Calculations on a Ge vacancy (charge -1; spin moment 1 μB; 7.7 Å into the Si0.75Ge0.25 from the interface; nearest its centre are Si at 1.6 Å, Ge at 2.0 Å and Si at 2.0 Å) in a stack of SiO2 on Si0.75Ge0.25(001) strained to Si with PBEsol on HSE06 geometries (remark: atoms' shifts narrowly missed their lab check; one small model of the interface; the alloy is an ordered stand-in) yield an initial-state shift in the 2p binding energy of one silicon atom caused by the defect centered 3.7 Å away of -0.18 eV, a change in Si 2p binding energy on introducing the defect (initial-state model, 2-atom average for the lower-valued of 2 kinds of site 3.8 Å from the defect centre) of -0.43 eV, an initial-state Si 2p core-electron binding energy shift (ΔCEBE) induced by the defect on one atom lying 3.8 Å from its centre, the higher in value of 2 classes at that radius of -0.28 eV, an initial-state Si 2p BE shift due to the defect for the atom with the 3rd highest of 3 distinct values 3.9 Å from its center of -0.41 eV, an initial-state Si 2p shift from the defect for the 2nd highest-valued of 3 atom sorts at 3.9 Å from the defect's centre, averaged over 2 atoms of -0.33 eV and a defect-induced ΔE$_B$(Si 2p) (initial state, one atom 3.9 Å from the defect center, highest of 3 distinct values there) of -0.20 eV.
With harmonic transition-state theory on r2SCAN+rVV10//rev-vdW-DF2, we obtain for *CH$_3$OH → *CH$_3$O + *H on CO*-precovered Ru(10$\bar{1}$5), 8.9 CO* nm⁻² (cell cross-section 1.35 nm^2) (remark: the same calculation in rev-vdW-DF2 missed its lab check on clean surfaces' barriers; the layer rearranges into a higher form than its reference, and a lower one may exist; the search may have missed a lower arrangement of the layer; any barrier to entering the layer is left out) a log₁₀ of the reaction probability per gas-surface collision at 300 °C, without blocking by the layer of 0.0.